DFT results

Crystal & Space group & Case & Method & Remark & Result & lab value \\
\hline
Li$_2$MoOF$_5$ & Cm & neutral antisite Mo on the Li sublattice, calculated in a cell of 27 atoms & r2SCAN meta-GGA & - & total spin moment per cell 8 Bohr magnetons & - \\
B$_2$Al$_8$P$_2$SbAs$_7$ & Pm & - & MACE-MPA-0 (machine-learned potential) & - & Voigt–Reuss–Hill shear modulus 34.02 GPa; Hill-averaged Young's modulus 89.56 GPa; maximum zone-centre vibrational frequency of the computational cell 470.4 cm-1; mixing energy relative to BAl$_4$PSb$_4$ and BAl$_4$PAs$_4$ in the R3m structure 15.61 meV atom⁻¹; Poisson's ratio (Voigt–Reuss–Hill average) 0.316; hardness (Vickers, empirical estimate) 5.137 GPa & - \\
Zr3Co2PdAl3 & P31m & neutral Zr vacancy, 27-atom cell, from the pure elements & DFT (PBEsol) & - & E$_{form}$ 3.80 eV & - \\
Ba$_2$Pd$_6$GeAs & R$\bar{3}$m & neutral B interstitial, calculated in a cell of 30 atoms & HSE06 hybrid DFT & - & density of electronic states g(E) within roughly 0.4 eV on either side of the Fermi level 0.292 states/eV per atom & - \\
magnesium aluminium oxide spinel & Fd$\bar{3}$m & - & r2SCAN meta-GGA & - & ΔE$_f$ -3.32 eV/atom & formation enthalpy = -2300.3 kJ/mol, or -3.4059 eV/atom (spinel, 298 K, internally consistent dataset, optimised value) \\
HfCu$_4$Zn & F$\bar{4}$3m & Zr-for-Hf substitution, sublattice concentration 1/4 & DFT (PBEsol) & - & density of electronic states g(E) within roughly 0.4 eV on either side of the Fermi level 0.310 states/eV per atom & - \\
Ca$_2$AgAl$_7$ & P4mm & neutral missing Al atom (site 3 of 5), calculated in a cell of 40 atoms & HSE06 hybrid DFT & - & density of electronic states g(E) within roughly 0.4 eV on either side of the Fermi level 0.238 states/eV per atom & - \\
Au$_3$Ag$_2$ & P4/m & - & BEEF-vdW & - & calculated bandgap 0.00 eV & - \\
2H delafossite YCuO$_2$ & - & (11$\bar{2}$0)-oriented surface, film 8.8 angstroms in thickness & HSE06 hybrid DFT & - & surface energy 1.05 J m⁻² & - \\
YMnNiGe$_2$ & I$\bar{4}$m2 & (100)-oriented surface, film 4.0 angstroms in thickness & SevenNet-0 (machine-learned potential) & - & surface energy 1.22 J m⁻² & - \\
YAg$_9$Bi$_2$ & P$\bar{1}$ & neutral missing Ag atom (site 3 of 3), 36-atom supercell, elemental reference states & DFT (PBEsol) & - & E$_{form}$ 0.73 eV & - \\
Li$_2$TaO$_3$ & Fddd & Cd-for-Li substitution (site 1 of 2), 6.25% Cd doping & DFT (PBEsol) & - & calculated widest DOS gap near the Fermi level E$_F$ 0.320 eV; calculated energy gap between occupied and unoccupied states 0.000 eV & - \\
GeSbTe$_3$ & - & P-for-Sb substitution in a sheet, sublattice concentration 1/8 & HSE06 hybrid DFT & - & work function Φ 5.05 eV & - \\
Ca$_3$InGa & - & (001) slab, film thickness ca. 8 Å, Miller indices {110} in the underlying tetragonal lattice, Y substitution at the outermost Ca positions & DFT (PBEsol) & doubtful & density of electronic states g(E) within roughly 0.2 eV on either side of the Fermi level 0.964 states/eV per atom & - \\
Li$_2$MgIn & Fm$\bar{3}$m & (110)-oriented surface, film 14.1 angstroms in thickness & HSE06 hybrid DFT & - & density of electronic states g(E) within roughly 0.2 eV on either side of the Fermi level 0.348 states/eV per atom & - \\
La$_2$AsTe & R$\bar{3}$m & - & PET-OMAD-S (machine-learned potential) & - & min. optical phonon freq. at Γ (imag. as negative) 89.16 cm-1 & - \\